Computed values

With GGA-PBEsol, we obtain for polar Pca2₁ HfO$_2$ containing Sc on 6.25% of cation sites together with compensating O-site vacancies on 1.56% of O sites ((001)-oriented film, ε = -1% (biaxial), one Hf$_{30}$Sc$_2$O$_{63}$ special quasirandom structure, monodomain, x1 along the long cell axis, x3 along P referenced to fluorite) (remark: not checked against measurements) an effective piezoelectric coefficient d$_{33}$,f of a clamped film along the film normal of -2.27 pm/V.